Simulation summary

In$_2$CdGeAs$_4$ [I-42m, #121]
functional: HSE
theoretical energy band gap: 0.5 eV

manganese orthoborate (Mn$_3$(BO$_3$)$_2$) [Pnnm, #58]
functional: HSE
maximum on-site magnetic moment: 4.26 Bohr magnetons
μ_0M_s: 0.00 T
min(E$_{non}$-FM) − E$_{FM}$: -26 meV per magnetic atom

ErSeBr [Pmmn, #59]
functional: HSE
remark: 4f levels left out
theoretical direct gap E$_g$^dir: 3.12 eV
theoretical fundamental gap including spin–orbit effects: 3.00 eV

SrSb$_2$O$_4$ [C2/m, #12]
functional: HSE
theoretical energy band gap: 3.9 eV

LaAu2Zn4 [P42/mnm], neutral Zn vacancy
functional: r²SCAN
vacancy-induced change in total magnetic moment: 0.00 Bohr magnetons

Pb5Bi4 [C2/m]
functional: r2SCAN+rVV10
bulk modulus B$_0$: 42 GPa

Zr$_3$Hf$_6$N [Cmc2$_1$, #36], (100) surface
functional: r²SCAN
E$_{surf}$: 1.9 J/m^2

α-NaAlO2 [R-3m], (10-14) surface
functional: r²SCAN
ionization energy: 5.4 eV

Ta$_3$Sc$_2$Ge$_4$ [P2$_1$/c, #14], (011) surface
functional: r²SCAN
E$_{surf}$: 1.4 J/m^2

spinel Cu$_2$GeO$_4$ [I4$_1$/amd, #141], (110) surface
functional: r²SCAN
E$_{surf}$: 1.2 J/m^2

HgCuAgSiSe$_4$ [Pc, #7]
functional: r2SCAN+rVV10
E$_{form}$: -0.3 eV/atom

Ca2RhZn3 [R-3m]
functional: r2SCAN+rVV10
magnetic moment: 0.0 Bohr magnetons per atom

cubic lanthanum aluminate [Pm-3m, #221]
functional: HSE
smallest HSE06 direct gap between the first and second conduction bands near the band edge (up to 5 eV): 0.00 eV

NiSb7As24Te48 [P1]
functional: r2SCAN+rVV10
theoretical energy band gap: 0.1 eV

Ta2Re3Mn [P63/mmc]
functional: r²SCAN
magnetic moment: 0.0 Bohr magnetons per atom

Ir$_2$Fe$_3$ [C2/m, #12], neutral iron monovacancy (V$_{\mathrm{Fe}}$)
functional: r²SCAN
vacancy-induced change in total magnetic moment: 3.66 Bohr magnetons

Ba2Sb2S5 [Pca21]
functional: r2SCAN+rVV10
volume per atom: 29 Å³/atom

In$_3$Ti$_4$ [I4/mmm, #139]
functional: r²SCAN
maximum on-site magnetic moment: 1.11 Bohr magnetons
μ_0M_s: 0.00 T
unsigned degree of spin polarisation at E$_F$: 0.00 %
min(E$_{non}$-FM) − E$_{FM}$: -20 meV per magnetic atom

LuSmO$_3$ [Pnma, #62]
functional: r2SCAN (on a learned potential's structures, which DFT didn't relax again where its forces were small, with any size correction from that potential's own relaxations)
migration energy E$_m$ of H_i along the easiest route: 0.472 eV

Al$_3$Ca$_3$N$_5$ [P-1, #2], neutral nitrogen monovacancy (V$_{\mathrm{N}}$)
functional: r²SCAN
vacancy-induced change in total magnetic moment: 1 Bohr magnetons

MnBF$_5$ [Pnma, #62]
functional: r2SCAN+U
Wulff-averaged surface energy: 0.26 J/m^2
fractional area of the dominant set of symmetry-equivalent faces on the Wulff polyhedron: 54 %
flatness of the equilibrium crystal shape: 1.18
Wulff shape elongation: 1.39
sphericity Ψ of the equilibrium particle shape: 0.867
5 nm particle formation energy: -2.998 eV/atom

MgCu2-type lanthanum dialuminide
functional: r²SCAN
volumetric mass density: 4.76 g cm⁻³
signed distance to the hull of all other phases (positive above): -36 meV per atom
crystal binding energy relative to isolated atoms: 4.25 eV/atom
density of states at the Fermi level: 0.62 per eV per atom
experiment: density 4.74 g/cm³ (X-ray density)

ZnMgO$_2$ [Pmc2$_1$, #26], element: O
functional: an NMR calculation (GIPAW in r2SCAN-L, calibrated on measured shifts)
mean oxygen-17 NMR chemical shift: -5 ppm

Cs2Zn3S4 [Ibam], neutral Zn vacancy
functional: r²SCAN
vacancy-induced change in total magnetic moment: 0.00 Bohr magnetons

RuHf$_7$Ba$_{16}$O$_{32}$ [P4/mmm, #123]
functional: PBE0
volumetric mass density: 7.29 g cm⁻³
signed distance to the hull of all other phases (positive above): -4 meV per atom

KCuTiTe3 [Cmcm]
functional: r2SCAN+rVV10
modulus of rigidity (G): 19 GPa
tensile modulus: 48 GPa

Tl5I2Cl3 [C2/m]
functional: r2SCAN+rVV10
bulk modulus B$_0$: 19 GPa

Zr$_2$Lu$_2$O$_7$ [C2/m, #12], gap: HSE06
functional: the Bethe-Salpeter equation (on r2SCAN's bands, from HSE06's gap)
excitation energy of the lowest bright exciton (using the HSE06 band gap): 5.22 eV

α-calcium pentafluoroaluminate [C2/c, #15]
functional: HSE
theoretical energy band gap: 9.6 eV

Sr4PdBi8 [Pmm2], (113) surface
functional: r²SCAN
remark: on the Pd side of (113), with the saddle 0.36 eV below the gas
H$_2$S dissociation barrier starting from the gas-phase molecule at the r2SCAN level: 0.00 eV

YSb$_3$Te$_6$ [R3m, #160], (11-20) surface
functional: r²SCAN
E$_{surf}$: 0.5 J/m^2

yttrium(III) telluride (Y$_2$Te$_3$) [Fddd, #70], (010) surface
functional: r²SCAN
E$_{surf}$: 0.4 J/m^2